DFT results

dissociative electron attachment to gas-phase MnH(CO)₄ producing MnH(CO)₃⁻ and CO / r2SCAN-D4//ωB97X-D3(BJ) (remark: not checked against measurements; the double hybrid and the other functionals disagree) / thermochemical threshold at 0 K -0.08 eV
wurtzite GaN (P63mc), Mn on Ga's site, charge 0, spin 2, about C3v symmetry, nucleus: Ga with 4 N at 1.93 to 1.96 Å, 3.19 Å from the atom with the most spin, mean of 6 alike / DD-PBE0 on HSE06 geometries / Voronoi spin population of the atom 0.011 electrons
model native oxide of Cu: Cu₂O(100), bridging OH coverage 5.6 per nm², butylphosphonic acid adsorbed, lateral cell area: 1.43 nm² / HSE06-D3(BJ)//r2SCAN+rVV10 (remark: not checked against measurements) / energy of molecular adsorption, with negative values meaning bound -1.69 eV
phosphorus-doped oxide (PSG) with 1 P per 8 Si (Si₃₂P₄O₇₄ cell), one NO molecule, single-cell bottleneck in a ring containing 9 silicon, 1 phosphorus and 10 oxygen atoms, center-to-nearest-atom distance 2.25 Å in the pristine glass, closest approach 2.37 Å between N and O / r2SCAN+rVV10 (remark: not checked against measurements; the glass is a bond-switching model; the search can miss sites where the gas takes an electron or reacts) / permeation barrier (highest point on the lowest-barrier path through the glass, relative to the free gas) 0.48 eV / migration energy E_m (deepest site to the peak of the lowest-barrier path across the glass) 0.80 eV / ZPE-corrected minus uncorrected permeation barrier 0.05 eV
Ga₀.₇₅Sc₀.₂₅N (wurtzite), La content 2.08% of cation sites, fully relaxed, single Ga₃₅Sc₁₂LaN₄₈ SQS / DFT (PBEsol) (remark: not checked against measurements) / clamped static relative permittivity perpendicular to the c axis 11.42 / static dielectric constant along c at fixed strain 13.87
first intermediate in the aqueous cleavage of the Si-H bond of Si(GeH3)F2-H (a cluster model of SiGe) by OH⁻, 3 further explicit waters, etchant at 1 mol/L, associative path; at this point: adduct / ωB97M-V/SMD//B3LYP-D4 / Wiberg bond index of the Si–H bond to the leaving group 0.85 / IAO atomic charge at the Si centre 1.36 e / IAO-derived partial atomic charge on the H being displaced -0.23 e / Wiberg bond order of the new Si–O bond 0.67
single Ru atom inserted into an organosilicate glass network (SiCOH) with a 2:3 ratio of methyl groups to Si atoms, q = 0, mean over supercells / r2SCAN meta-GGA (remark: the glass is a bond-switching model; a saddle is unconfirmed; an electronic state is unsure) / q_Bader(Ru) at the migration saddle 0.42 e / total magnetization at the diffusion saddle point 0.5 μ_B / d_NN(Ru) at the migration transition state 1.59 Å / strain energy of the glass at the transition state of migration 8.76 eV
reaction RhF₂Cl(g) → RhF₂(g) + Cl(g) / ωB97M-V//ωB97X-D3(BJ) (remark: not checked against measurements) / bond dissociation energy at 0 K 1.85 eV
gaseous CH3CO, name: acetyl radical / B2GP-PLYP-D3(BJ)//ωB97X-D3(BJ) (remark: not checked against measurements) / ionization energy without geometry relaxation 8.37 eV / vertical detachment energy of the anion 0.58 eV
isolated neutral Na–Sr atom pair, most stable electronic state found, E = 0 for the dissociated atoms / scalar-relativistic Hartree-Fock (remark: not checked against measurements) / interaction energy at a separation of 1.8 Å 7.168 eV / interaction energy at a separation of 2 Å 4.531 eV / interaction energy at a separation of 2.2 Å 3.078 eV / interaction energy at a separation of 2.4 Å 2.186 eV / interaction energy at a separation of 2.6 Å 1.550 eV / interaction energy at a separation of 2.8 Å 1.004 eV
bare TiN(100), MoO2Cl2 adsorbed on a full inhibitor layer of bis(dimethylamino)dimethylsilane (bound by SiMe2(NMe2)2 → SiC4H12N* + C2H6N*; 1.1 per nm²), 1.78 nm² cell / r2SCAN+rVV10 / nearest-neighbour distance from the molecule's Mo to surface N 2.18 Å / nearest-neighbour distance from the molecule's O to surface Ti 1.88 Å / Mo height of the precursor above the pristine layer's top heavy atom -0.9 Å / adsorbate net charge from Bader analysis -1.57 e
aqueous Si(SiH₃)₃–F + H₃O⁺ acid hydrolysis reaction (Si–F cleavage, cluster model of Si following a halogen etch), no further explicit waters, etchant at 1 mol/L, direct path with no adduct / r2SCAN-D4/SMD//B3LYP-D4 (remark: this method missed its lab check; the change with temperature is unreliable; with so few waters the separated reactants lie too high, so the etchant seems too reactive) / log10 of the per-bond transition state theory rate in s⁻¹ at 80 °C in 1 M etchant -15.6 / log10 of the per-bond transition state theory rate in s⁻¹ at 160 °C in 1 M etchant -11.3